First-principles data

InGaZnO₄ in a low-density amorphous state at 5.53 g/cm³, O atom (bonded to 2 In, 1 Ga and 1 Zn; 2.62 Å from the defect) at interstitial H (charge -1; as a hydroxyl; nearest metals Zn at 2.4 Å, Ga at 2.4 Å, Ga at 2.5 Å, Ga at 2.6 Å and In at 2.7 Å) by r²SCAN (remark: such values missed their lab check; a learned potential made the glass; metals trap two of the electrons, and in HSE06 such forms are almost never as stable as charge +1; includes a lasting rearrangement of the glass) => C_Q(¹⁷O) 1.94 MHz, asymmetry parameter of the nuclear quadrupole interaction 0.03